NH<sub>3</sub>* dissociation to NH<sub>2</sub>* + H* on C<sub>2</sub>H<sub>5</sub>/Ru(0001) with 3.9 C<sub>2</sub>H<sub>5</sub> species/nm², surface cell area 1.02 nm² by optB88-vdW//rev-vdW-DF2 (remark: the same calculation in rev-vdW-DF2 missed its lab check on clean surfaces' barriers) -> barrier height from the adsorbed reactant to the transition state 1.22 eV, activation energy of the reverse reaction from the separately adsorbed products 1.43 eV, energy of the activated complex relative to the reactant in the gas phase 0.45 eV, ΔE<sub>a</sub>,app (covered − clean), with gas-phase reference states 0.35 eV
the reaction CH3CH2OH* → CH2CH2OH* + H* on Rh(111) precovered with 9.9 F per nm², 1.01 nm² cell by rev-vdW-DF2 (remark: this method missed its lab check on clean surfaces' barriers) -> barrier height from the adsorbed reactant to the transition state 0.85 eV, activation energy of the reverse reaction from the separately adsorbed products 0.32 eV, ΔE<sub>a</sub>,app (covered − clean), with gas-phase reference states -0.71 eV
reaction Ir(CH2CHCHCH2)(Cp)* → Ir(Cp)* + CH2CHCHCH2* on Ir(211) precovered with 1.6 (Cp) per nm², surface cell area 1.82 nm² by r2SCAN+rVV10//rev-vdW-DF2 (remark: the same calculation in rev-vdW-DF2 missed its lab check on clean surfaces' barriers; the barrier may be too high, as the path starts above the reactants' lowest state) -> barrier height from the adsorbed reactant to the transition state 0.75 eV, energy of the activated complex relative to the reactant in the gas phase -3.55 eV, ΔE<sub>a</sub>,app (covered − clean), with gas-phase reference states 1.39 eV
elementary step cyclo[CH(SiI<sub>3</sub>)CHCHCHCH]_ads → Cp_ads + SiI<sub>3</sub>_ads at the cobalt/silicon-terminated CoSi<sub>2</sub>(110) surface by rev-vdW-DF2 (remark: this method missed its lab check) -> barrier height from the adsorbed reactant to the transition state 0.85 eV, energy of the activated complex relative to the reactant in the gas phase -0.91 eV
surface reaction MoOI<sub>2</sub>_ads → MoOI_ads + I_ads on tetragonal MoSi<sub>2</sub>(110) terminated by both Mo and Si atoms by RPBE//rev-vdW-DF2 (remark: the saddle has no imaginary mode on a rigid slab) -> barrier height from the adsorbed reactant to the transition state 0.38 eV
SiH<sub>3</sub>CH<sub>3</sub>* splitting into CH<sub>3</sub>* and SiH<sub>3</sub>* on the (111) facet of C54-TiSi<sub>2</sub>, Si-terminated, with 1.7 C<sub>6</sub>H<sub>6</sub> per nm² preadsorbed, surface cell area 1.82 nm² by RPBE//rev-vdW-DF2 (remark: an adsorbed state may be short-lived; the reactant is unbound in this method, so this means little) -> barrier height from the adsorbed reactant to the transition state 0.79 eV
surface Al(CH<sub>3</sub>)<sub>2</sub>Cl splitting into Al(CH<sub>3</sub>)Cl and CH<sub>3</sub>, all adsorbed, on Al/Ni-terminated NiAl(110) precovered with 1.2 iPr-amd per nm², 1.64 nm² cell, iPr-amd: N,N'-diisopropylacetamidinate by r2SCAN+rVV10//rev-vdW-DF2 (remark: the same calculation in rev-vdW-DF2 missed its lab check on clean surfaces' barriers; the barrier may be too high, as the path starts above the reactants' lowest state; the saddle has no imaginary mode on a rigid slab) -> barrier height from the adsorbed reactant to the transition state 0.35 eV, energy of the activated complex relative to the reactant in the gas phase -0.83 eV
the reaction Cu(P(CH3)3)(acac)* → Cu(CH3C(O)CHC(CH2)O)(P(CH3)3)* + H* on Al-terminated θ-CuAl2(001) precovered with 2.7 CH3CH(CH2)CH3 per nm², 1.83 nm² cell, acac: acetylacetonate by r2SCAN+rVV10//rev-vdW-DF2 (remark: the same calculation in rev-vdW-DF2 missed its lab check on clean surfaces' barriers; the surface itself rearranges; a bond is so stretched that an adsorbate may be little more than its pieces; the layer rearranges into a higher form than its reference, and a lower one may exist; an adsorbed state may be short-lived; it may split as it lands; the search may have missed a lower arrangement of the layer) -> barrier height from the adsorbed reactant to the transition state 1.85 eV
N<sub>2</sub>O* dissociation to NO* + N* on CO/Mo(110) with 10.7 CO species/nm², surface cell area 1.12 nm² by r2SCAN+rVV10//rev-vdW-DF2 (remark: the same calculation in rev-vdW-DF2 missed its lab check on clean surfaces' barriers; an adsorbed state may be short-lived; the barrier may be too high, as the path starts above the reactants' lowest state) -> barrier height from the adsorbed reactant to the transition state 0.78 eV
CH<sub>3</sub>NC(CH<sub>3</sub>)NCH<sub>2</sub>* → CH<sub>3</sub>NC(CH<sub>2</sub>)NCH<sub>2</sub>* + H* step on a η2-CuAl(001) slab with Al/Cu termination, Miller indices referred to axes b < c < a by r2SCAN+rVV10//rev-vdW-DF2 (remark: the same calculation in rev-vdW-DF2 missed its lab check) -> barrier height from the adsorbed reactant to the transition state 1.61 eV, energy of the activated complex relative to the reactant in the gas phase -2.17 eV